Task: estimate the PBEsol on HSE06 geometries result for Y at the Si position in 4H-silicon carbide (4H polytype, charge 0, spin 1/2, on the quasi-cubic site of Si, about Cs symmetry, nucleus: Si with 4 C at 1.86 to 1.91 Å, 1.88 Å from the atom with the most spin, mean of 3 alike).
Answer: net spin on the atom (in its Voronoi cell) 0.006 electrons

Task: estimate the r2SCAN on HSE06 geometries result for As on Si's site next to B on Si's site in α-quartz SiO2 [P3221] (charge +1, spin 1/2, about C1 symmetry, nucleus: Si with 4 O at 1.59 to 1.70 Å, 1.7 Å from the atom with the most spin) (remark: HSE06, which gave the structure, may spread the hole too far).
Answer: net spin on the atom (in its Voronoi cell) -0.006 electrons

Task: estimate the r2SCAN on HSE06 geometries result for Al at the Hf position in monoclinic hafnia (charge +1, spin 1, about C1 symmetry, nucleus: Hf with 7 O at 2.03 to 2.25 Å, 2.25 Å from the atom with the most spin) (remark: a lower, rearranged state exists).
Answer: net spin on the atom (in its Voronoi cell) -0.021 electrons

Q: What does HSE06 hybrid DFT give for a Ge substitutional paired with the C interstitial in c-silicon (charge -1, spin 1/2, about Cs symmetry, nucleus: Si with 4 Si at 2.32 to 2.36 Å, 3.69 Å from the atom with the most spin, mean of 2 alike)?
A: The net spin on the atom (in its Voronoi cell) is 0.027 electrons, the net s spin on the atom (in its PAW sphere) is 0.003 electrons, the net p spin on the atom (in its PAW sphere) is 0.006 electrons and the net d spin on the atom (in its PAW sphere) is 0.001 electrons.

Task: estimate the r2SCAN on HSE06 geometries result for B at the Si position in β-silicon nitride (charge 0, spin 1/2, about Cs symmetry, nucleus: Si with 4 N at 1.72 to 1.81 Å, 1.81 Å from the atom with the most spin, mean of 2 alike).
Answer: net spin on the atom (in its Voronoi cell) -0.002 electrons